Simulation summary

formula; case; functional; remark; result
P21/c Hf0.5Zr0.5O2 with 6.25% of the cations replaced by Mg and 12.5% by Nb; fully relaxed Hf13Zr13Nb4Mg2O64 supercell, one special quasi-random structure; DFT-PBEsol; -; "εr^S (static, mean) 20.8; lowest principal static dielectric constant at constant strain 17.0; median principal value of the static relative permittivity tensor, constant strain 21.4; maximum principal value of the clamped static dielectric tensor (constant strain) 23.8"
perovskite BaTiO3 with 1 Y for Ba and 1 Al for Ti in 8 formula units; one quasi-random cell, stress-free, space group Cm, pseudocubic axes a ≤ b ≤ c, single domain at 0 K and fixed strain; DFT-PBEsol; "the same calculation in r2SCAN+rVV10 missed its lab check; the cell is polar, so this may be a frozen ferroelectric's response"; "isotropic average of the static dielectric tensor 113; total (electronic + ionic) dielectric constant along a 148; b-axis static k value 148; static dielectric tensor component εcc 43.6"
a (001) superlattice of anatase TiO2 and SnO2; 5 and 1 cation planes in turn, stress-free, space group I-4m2, the ideal anatase cell's axes a ≤ b, single domain at 0 K and fixed strain; r2SCAN+rVV10 with PBEsol's Born charges and ε∞; this method missed its lab check; "isotropic average of the static dielectric tensor 45.6; static dielectric constant along the stacking direction 20.5; total (electronic + ionic) dielectric constant along a 58.1; b-axis static k value 58.1; static dielectric tensor component εcc 20.5"
Ruddlesden-Popper form of Sr4Ti3O10; (001) film clamped to the lattice of LaNiO3, space group Cmce, the ideal Ruddlesden-Popper cell's axes a ≤ b, single domain at 0 K and fixed strain; r2SCAN+rVV10 with PBEsol's Born charges and ε∞; "this method missed its lab check; the Ruddlesden-Popper cell can't hold tilts that may lower it"; "isotropic average of the static dielectric tensor 67.4; out-of-plane static dielectric constant 53.5; total (electronic + ionic) dielectric constant along a 74.4; b-axis static k value 74.4; static dielectric tensor component εcc 53.5"
polar orthorhombic (Pca21) ZrO2 with La on 6.25% of the cation sites, Sc on 6.25% of the cation sites and compensating vacancies on 3.12% of the O sites; stress-free, one quasi-random Zr28La2Sc2O62 cell; DFT-PBEsol; a more distorted form of the stress-free polar phase is lower; "εr^S (static, mean) 27.4; low-frequency dielectric constant along [100], the long axis, at constant strain 23.4; ε22^S (static) 27.8; static dielectric constant parallel to the polarization axis c at constant strain 31.1"
polar orthorhombic (space group No. 29) ZrO2 co-substituted with Y (12.5% of cation sites) and Si (6.25% of cation sites) plus compensating O-site vacancies (3.12% of O sites); fully relaxed Zr26Y4Si2O62 supercell, one special quasi-random structure; DFT (LDA); the polar phase is strongly distorted; "εr^S (static, mean) 31.6; low-frequency dielectric constant along [100], the long axis, at constant strain 21.8; ε22^S (static) 27.4; static dielectric constant parallel to the polarization axis c at constant strain 45.5"
ZrO2:(Mg,W) in the polar Pca2₁ phase, on 6.25% and 6.25% of cation sites respectively; fully relaxed Zr28Mg2W2O64 supercell, one special quasi-random structure; DFT (r2SCAN); -; "εr^S (static, mean) 27.4; low-frequency dielectric constant along [100], the long axis, at constant strain 22.0; ε22^S (static) 29.4; static dielectric constant parallel to the polarization axis c at constant strain 30.7"
m-phase Hf0.5Zr0.5O2 (P21/c), Sr dopant at 3.12% of cation sites, O vacancies at 1.56% (charge-compensating) and 1.56% (uncompensated) of O sites; fully relaxed Zr16Hf15SrO62 supercell, one special quasi-random structure; hybrid DFT (HSE06); not checked against measurements; "εr^S (static, mean) 18.4; mean electronic dielectric constant 4.50; lowest principal static dielectric constant at constant strain 15.5; median principal value of the static relative permittivity tensor, constant strain 19.1; maximum principal value of the clamped static dielectric tensor (constant strain) 20.5"
polar orthorhombic (Pca21) HfO2 with C on 1.56% of the anion sites and compensating vacancies on 1.56% of the O sites; stress-free, Hf32CO62 cell; r2SCAN+rVV10; -; "εr^S (static, mean) 22.2; low-frequency dielectric constant along [100], the long axis, at constant strain 18.8; ε22^S (static) 24.2; static dielectric constant parallel to the polarization axis c at constant strain 23.7"
monoclinic (P21/c) HfO2 with Al on 6.25% of the cation sites and H on 3.12% of the anion sites; stress-free, one quasi-random Hf30Al2O62H2 cell; DFT (r2SCAN); -; "εr^S (static, mean) 17.3; lowest principal static dielectric constant at constant strain 14.5; median principal value of the static relative permittivity tensor, constant strain 17.7; maximum principal value of the clamped static dielectric tensor (constant strain) 19.6"
rocksalt-structured MgO/CaO superlattice with (111) interfaces; alternating 3 and 1 cation layers, zero-stress cell, space group R-3m, pseudocubic axes a ≤ b ≤ c, single domain, 0 K, constant strain; DFT-PBEsol; "not checked against measurements; r2SCAN+rVV10 misses the rise in permittivity seen in real (Be,Mg)O films"; "isotropic average of the static dielectric tensor 12.1; static dielectric constant along the stacking direction 12.1; total (electronic + ionic) dielectric constant along a 12.1; b-axis static k value 12.1; static dielectric tensor component εcc 12.1"